Computed values

α-cristobalite SiO$_2$(101) with 4.9 Q³ silanols/nm², C atom (in C4H11NSi; bonded to 2 H, N and C; one of 2 alike) of the adsorbed product of the step O-SiH2(NEt2)* + H → O-SiH(NEt2)* + H2 (earlier: SiH2(NEt2)2 binds at O-H and loses NEt2 as HNEt2), surface coverage 0.61 nm⁻²; HSE06 ΔSCF on r2SCAN+rVV10 geometries (remark: not checked against measurements; the product may have lower forms); core-level C 1s binding-energy shift (relative to C bonded to 2 H, N and C in gaseous SiH2(NEt2)2): 0.00 eV
Si4O5N2 on Si(001), Si atom (bonded to 1 H at 1.49 Å, 2 O at 1.62 to 1.64 Å and 1 Si at 2.48 Å; bonded to the added H; 0.1 Å into the Si from the interface) at interstitial H (charge 0; spin moment 1 μB; 0.4 Å into the Si from the interface) in a stack; HSE06 ΔSCF (remark: atoms' shifts narrowly missed their lab check; one small model of the interface; the mean of any spin-split line; the frozen core made Si's shifts 12% too large in test molecules); silicon 2p core-electron binding energy relative to its average inside the Si with the defect absent: 2.02 eV
the gas-phase ion-pair formation e⁻ + TiS → Ti⁺ + S⁻ + e⁻; r2SCAN-D4//ωB97X-D3(BJ) (remark: not checked against measurements); thermochemical threshold E$_{th}$(0 K): 9.52 eV
amorphous HfO$_2$ with 6.7 OH/nm², reaction [C4H9S]* + HfI4 → I* + [C4H9S]HfI3 at a full inhibitor layer of butanethiol (bound by BuSH + OH* → C4H9S* + H2O; 3.3 per nm²), simulation cell cross-section 1.19 nm²; r2SCAN+rVV10 (remark: not checked against measurements; in the adsorbed product the ligand only bridges to the surface; one patch of a glass that a learned potential made); reaction energy from the separated reactants to the adsorbed products: -0.96 eV
polar o-Hf$_{0.5}$Zr$_{0.5}$O$_2$ co-doped on the cation sublattice with La (6.25%) and Ta (6.25%), 0 GPa, Hf$_{14}$Zr$_{14}$La$_2$Ta$_2$O$_{64}$ quasirandom supercell, single configuration; LDA; ⟨ε^S⟩, static relative permittivity: 24.5; static k value along the long a-axis at fixed strain: 21.5; static relative permittivity ε$_r$ along the b axis at constant strain: 27.2; ε$_c$ at fixed strain (static, polar axis): 24.9
an extra Mg atom in amorphous SiO2, charge +2, Fermi level at mid-gap, mean over cells' lowest sites; r2SCAN+rVV10 on r2SCAN geometries (remark: not checked against measurements; a learned potential made the glass); dissolution energy relative to bulk Mg: -0.24 eV; dissolution energy with respect to a free Mg atom: -2.05 eV
bare Cu(111), reaction HfCl4 → HfCl3* + Cl* at a full inhibitor layer of CF3COOH (bound by CF3COOH → C2O2F3* + ½ H2; 6.1 per nm²), less one molecule per cell,, 1.48 nm² cell, gas at 10 Pa; transition-state theory on optB88-vdW//r2SCAN+rVV10 (remark: not checked against measurements; from a constrained structure, not a true saddle; the inhibitors move aside, over an unknown barrier; the top may be a constrained point on the way into the layer; with estimated vibrations); Arrhenius E$_a$ of the reaction from the adsorbed state at 250 °C: 0.58 eV; log10 k$_{fwd}$ (k$_{fwd}$ in s⁻¹, adsorbed reactant) at 250 °C: 8.4; common logarithm of the rate coefficient for the reverse process (per second) at 250 °C: 4.0; log10 of the site-normalized forward reaction rate in s⁻¹ at 250 °C, treating the reaction as irreversible: 2.7
isolated neutral Ne–Zn diatomic system, lowest state identified, spin-unrestricted SCF; scalar-relativistic r2SCAN; expectation value of S² at a separation of 1 Å: 0.00; expectation value of S² at a separation of 1.1 Å: 0.00; expectation value of S² at a separation of 1.2 Å: 0.00; expectation value of S² at a separation of 1.3 Å: 0.00; expectation value of S² at a separation of 1.4 Å: 0.00; expectation value of S² at a separation of 1.5 Å: 0.00
dimerized Si(100)-(2×1) slab with one Si–NH$_2$ and one Si–H bond per dimer (all Si–NH$_2$ on the same side of the row), band of the wag of NH2 bonded to Si (mixed with the Si-N stretch of NH2 bonded to Si; 4 modes per cell), supercell cross-section 1.2 nm²; r2SCAN+rVV10; harmonic vibrational frequency of the band's lowest mode: 528 cm-1; maximum harmonic wavenumber among the band's modes: 548 cm-1
NTi (space group Fm-3m), B step (close-packed, with a triangular microfacet) on the N-ended (111) surface, single-height step on vicinal (221) with 8.6 Å wide terraces, no reconstruction, PBEsol lowest-energy edge at midpoint chemical potentials, minimum coordination number 3 at N, N-deficient by 0.67 atoms per repeat unit with respect to the bulk and terraces, average for N sites with coordination number 3 within 2.53 Å; PBEsol; outward displacement from the bulk position normal to the vicinal surface: -0.15 Å; mean bond-length relaxation (d − d$_{bulk}$)/d$_{bulk}$: -9.0 %
the reaction Al(CH3CH(CH2)CH3)Cl* → AlCl* + CH3CH(CH2)CH3* on Al-terminated γ-TiAl(110); harmonic transition-state theory on RPBE//rev-vdW-DF2; base-10 logarithm of the forward reaction rate constant in s⁻¹ at 200 °C: 7.8; base-10 logarithm of the forward reaction rate constant in s⁻¹ at 300 °C: 8.6; base-10 logarithm of the forward reaction rate constant in s⁻¹ at 400 °C: 9.1; log₁₀(k_−1/s⁻¹), reverse step, per site with θ = 1 for each reacting adsorbate, T = 300 °C: 10.1
the gas-phase reaction SbH2(NiPr2) → SbH3 + iPrN=CMe2; PBE0-D3(BJ) (remark: not checked against measurements); reaction enthalpy ΔH$_r$ at T = 298 K: 46.3 kJ/mol; ΔS of reaction at T = 298 K and p = 1 bar: 172 J/(mol K)